We ran transition-state theory on r2SCAN+rVV10 on the reaction O-H* + Ru(EtCp)2 → O-Ru(EtCp)* + EtCpH (Ru(EtCp)2 = bis(ethylcyclopentadienyl)ruthenium) at a full inhibitor layer of butylphosphonic acid (bound by BuPO3H2 + OH* → PC4H10O3* + H2O; 3.4 per nm²), less one molecule per cell, on amorphous TiO2 with 4.1 OH per nm² (1.46 nm² cell, gas at 10 Pa) (remark: not checked against measurements; a higher saddle may lie on the way; an unconfirmed saddle; one patch of a glass that a learned potential made; the reference layer relaxed to a lower form; with estimated vibrations) and found that its log10 of the frequency factor for reaction of the adsorbed molecule in s⁻¹ at 250 °C is 12.7.
We ran transition-state theory on r2SCAN+rVV10 on the reaction Mo(CO)6 → Mo(CO)5* + CO at a full inhibitor layer of hexafluoroacetylacetone (enol) (bound by Hhfac + OH* → C5HO2F6* + H2O; 2.7 per nm²) on a-Al2O3 slab with 7.2 surface OH per nm² (1.11 nm² slab cell, gas phase at 10 Pa) (remark: not checked against measurements; from a constrained structure, not a true saddle; one patch of a glass that a learned potential made; the slab has a lower form; with estimated vibrations) and found that its log10 of the frequency factor for reaction of the adsorbed molecule in s⁻¹ at 250 °C is 12.3 and its log10[k(250 °C)/s⁻¹] for the adsorbed precursor state reacting is -54.8.
We ran transition-state theory on r2SCAN+rVV10 on the reaction MoO2Cl2 → MoO2Cl2* (between the inhibitors) at a full inhibitor layer of acetylacetone (enol) (bound by Hacac → C5H7O2* + ½ H2; 2.7 per nm²) on pristine W(110) (1.48 nm² slab cell, gas phase at 10 Pa) (remark: not checked against measurements; from a constrained structure, not a true saddle; the top may be a constrained point on the way into the layer; with estimated vibrations) and found that its log10 of the frequency factor for reaction of the adsorbed molecule in s⁻¹ at 400 °C is 12.2 and its log10[k(400 °C)/s⁻¹] for the adsorbed precursor state reacting is 9.0.
We ran transition-state theory on r2SCAN+rVV10 on the reaction hexyne → C6H10* (in which the surface's Si-Si bond parts; hexyne = 3-hexyne) on Si(100)-(2×1):H with one H per dimer atom (1.18 nm² slab cell, gas phase at 10 Pa) (remark: this method missed its lab check on sticking probabilities; with estimated vibrations) and found that its log10 of the frequency factor for reaction of the adsorbed molecule in s⁻¹ at 250 °C is 11.3 and its log10[k(250 °C)/s⁻¹] for the adsorbed precursor state reacting is -5.7.